Computed values

Task: estimate the r2SCAN+rVV10 result for a surface O atom (bonded to H and Zn, and to Al of the adsorbate; 1.5 Å below the adsorbate-free surface's top heavy atom) beside reacted AlEt3 (split into C4H10Al (on O) and C2H5 (on Ga)) on amorphous InGaZnO4 with 6.9 OH per nm² (coverage 0.86 per nm²) (remark: one small patch, and a learned potential made the glass; the surface is metastable, as it has a lower form; other products may be lower).
Answer: O-H bond distance 0.96 Å, O-Zn bond distance 2.10 Å and length of the O-Al bond to the adsorbed species 1.81 Å

Q: What does r2SCAN ΔSCF on r2SCAN+rVV10 geometries give for an O atom (bonded to C, and to Si of the surface) of intact adsorbed CF3COOH on dried a-SiO₂ slab with a free OH coverage of 1.4 nm⁻² and strained Si exposed at the surface (coverage 0.69 per nm²) (remark: its lab check passed, but had no case like this; one small patch, and a learned potential made the glass; the surface is metastable, as it has a lower form; at best metastable, as a reacted form is lower)?
A: The O 1s BE (vs. E_vac of the adsorbate-free surface, one-point calibration to experiment) is 540.49 eV, the O 1s chemical shift referenced to the substrate's own O 1s line is 2.32 eV, the initial-state contribution to the O 1s core-level shift relative to the substrate peak is 2.34 eV and the final-state relaxation term in BE(O 1s) − BE(substrate O 1s) is -0.02 eV.